We ran mTASK on Bi1 Cu2 La5 (space group I4/mcm) and found that its density of electronic states g(E) within roughly 0.4 eV on either side of the Fermi level is 0.864 states/eV per atom.
We ran r2SCAN+rVV10 on C1 Hf3 N4 Zr2 (space group C2/m) and found that its density of electronic states g(E) within roughly 0.4 eV on either side of the Fermi level is 0.273 states/eV per atom.
We ran r²SCAN on Co1 Ru3 Si4 Y2 (space group P-4m2) and found that its density of electronic states g(E) within roughly 0.4 eV on either side of the Fermi level is 0.445 states/eV per atom.
We ran HSE on Al1 Cu2 Ti3 (space group P4/mmm) and found that its density of electronic states g(E) within roughly 0.4 eV on either side of the Fermi level is 0.750 states/eV per atom.
We ran OFR2 on a neutral Ga vacancy (5-fold site) in Ga6 Rh1 Sr1 (space group P4/mmm) (32-atom supercell) and found that its density of electronic states g(E) within roughly 0.4 eV on either side of the Fermi level is 0.395 states/eV per atom.
When Ta4FeCu (space group P4/mcc) is calculated with WC, the density of electronic states g(E) within roughly 0.4 eV on either side of the Fermi level is 1.104 states/eV per atom.
We ran r²SCAN on a substitutional Si impurity at the Ga site in Ba1 Ga1 Mg1 (space group P4/nmm) (substitution level 1/8) and found that its density of electronic states g(E) within roughly 0.4 eV on either side of the Fermi level is 0.628 states/eV per atom.
When a neutral P vacancy in Ba1 P3 Zn3 (space group Pm-3n) (28-atom supercell) is calculated with GGA-PBEsol, the density of electronic states g(E) within roughly 0.4 eV on either side of the Fermi level is 0.214 states/eV per atom.
We ran HSE on a substitutional Sb impurity at the Cr site in Cr1 Mn4 W1 (space group F-43m) (substitution level 1/4) and found that its density of electronic states g(E) within roughly 0.4 eV on either side of the Fermi level is 0.863 states/eV per atom.
When a substitutional Co impurity at the Rh site in Al7 Rh2 Ru5 (space group P2/m) (substitution level 1/4) is calculated with GGA-PBEsol, the density of electronic states g(E) within roughly 0.4 eV on either side of the Fermi level is 0.637 states/eV per atom.
We ran HSE on Ag4 Cu1 In1 (space group Cm) and found that its density of electronic states g(E) within roughly 0.4 eV on either side of the Fermi level is 0.233 states/eV per atom.
We ran HSE12s on a substitutional Pb impurity at the Al site in Al6 Pd1 Sr2 Zn1 (space group R-3) (substitution level 1/24) and found that its density of electronic states g(E) within roughly 0.4 eV on either side of the Fermi level is 0.264 states/eV per atom.